Ir atom dissolved interstitially in amorphous HfAl2O5, charge state -1, averaged over the lowest-energy site in each cell by r2SCAN (remark: this method missed its lab check; a learned potential made the glass) → d_NN of Ir 2.00 Å
Ag in Fm-3m, Ir on Ag's site at the 1/2⟨110⟩ edge dislocation, Burgers vector 1/2⟨110⟩, line along ⟨112⟩, glide plane (111), one defect per 9.9 Å of line by PBEsol → distance between Ir and its closest neighboring atom in the bulk 2.83 Å, net charge on the iridium atom from Löwdin population analysis, in the bulk -0.42 e
an extra Ir atom in amorphous La2Si2O7, charge +1, mean over cells' lowest sites by r2SCAN (remark: this method missed its lab check; a learned potential made the glass) → d_NN of Ir 2.04 Å
Ta in Im-3m, substitutional Ir on the Ta site at the 1/2⟨111⟩ 71° mixed dislocation, dislocation with b = 1/2⟨111⟩ lying along ⟨111⟩ in the (110) slip plane, defect–image distance 8.5 Å along the line by PBEsol → distance between Ir and its closest neighboring atom in the bulk 2.80 Å, net charge on the iridium atom from Löwdin population analysis, in the bulk 0.33 e
Pd in Fm-3m, Ir on Pd's site at the 1/2⟨110⟩ edge dislocation, Burgers vector 1/2⟨110⟩, line along ⟨112⟩, glide plane (111), one defect per 9.5 Å of line by PBEsol → Ir nearest-neighbour distance at the dislocation core 2.58 Å, Löwdin Q(Ir), core site 0.18 e, distance of the lowest-energy site from the dislocation core centre 4.2 Å, excess Voronoi volume of the lowest-energy site, evaluated in the undecorated dislocation core -2.2 %
Ir atom dissolved interstitially in amorphous Na2Si2O5, charge state -1, averaged over the lowest-energy site in each cell by r2SCAN (remark: this method missed its lab check; a learned potential made the glass) → d_NN of Ir 2.00 Å